First-principles data

HSE06+D3(BJ) run on Ag2O, (111)-oriented slab, thickness ≈ 11 Å finished: E_vac − E_CBM = 4.24 eV